According to r2SCAN+rVV10, the band of the symmetric Si-C stretch of CH3 bonded to Si (mixed with the symmetric Si-O stretch of O bonded to two Si; one mode per cell) at the reacting site before the step O-SiMe3* + BCl3 → O-BCl2* + SiMe3Cl (earlier: SiMe3(NMe2) binds at O-H and loses NMe2 as HNMe2) on (101)-oriented alpha-cristobalite SiO2 with 4.9 Q3 Si-OH surface sites per nm² (1.6 nm² cell) (remark: less sure, as it couples to atoms that were held) has a portion of the band attributable to the stated motion of 72 %. At the r2SCAN+rVV10 level, the band of the rock of CH3 bonded to Al (the lower in wavenumber of 2 such; 2 modes per cell) at the reacting site after the step O-H* + AlMe3 → O-AlMe2* + CH4 on amorphous InGaZnO4 with a surface OH density of 6.9 nm⁻² (1.2 nm² cell) (remark: one small patch, and a learned potential made the glass; the product may have lower forms) shows a portion of the band attributable to the stated motion of 68 %. At the r2SCAN+rVV10 level, the band of the bend of CH bonded to two C and Ru (mixed with the C-C stretch of CH bonded to two C and Ru; the highest in wavenumber of 6 such; 2 modes per cell) at the reacting site after the step O-H* + RuCp2 → O-Ru(C5H5)* + CpH on hydroxylated (-111) surface of monoclinic HfO2 with 2.3 terminal OH/nm² and 2.3 bridging OH/nm² (1.3 nm² cell) (remark: the product may have lower forms) shows a portion of the band attributable to the stated motion of 52 %.